Computed values

At the DFT-PBEsol level, UFe2Si2 (space group No. 139) shows a net spin moment of 0.06 μB/atom.
According to DFT-PBEsol, the (110) surface of FeF2 (space group C2/m) (9.2 Å film) (remark: not the ground state) has a net spin moment of 1.33 μB/atom.